Computed values

An O atom (bonded to 4 In; 2.83 Å from the defect) at an O vacancy holding one H (charge +1; as H on metal; the missing O was bonded to 4 In; nearest metals In at 2.1 Å, In at 2.1 Å, In at 2.4 Å, In at 2.5 Å and In at 3.5 Å) in In2O3 in the amorphous state was studied in LAK on r2SCAN geometries (remark: such values missed their lab check; a learned potential made the glass), where its C_Q(¹⁷O) equals 1.22 MHz.
Within PBEsol at r2SCAN's lattice, the Vac_Ti-H_i complex in rutile TiO2 (charge -3, Cs symmetry, local vibrational mode: the 2nd highest of 2, a bend or wag of H across its bond to O) (remark: the perfect host has unstable modes in r2SCAN) is found to have a mode frequency (harmonic) of 938 cm-1.
Within DFT-PBEsol, the solute Mn on the (111) surface of Rh (Fm-3m) (unreconstructed, with the B step (close-packed, with a triangular microfacet), on the vicinal (332) surface with terraces 12.3 Å wide, one Mn per 8.0 Å of step, with Mn as an adatom on the terrace, in an hcp hollow) is found to have a local magnetic moment on Mn of 3.9 μB.
an Co atom dissolved interstitially in amorphous Hf2Si2O5N2 (midgap Fermi level) was studied in r2SCAN+rVV10 on r2SCAN geometries (remark: not checked against measurements; a learned potential made the glass), where its charge state with the lowest formation energy equals 2 e.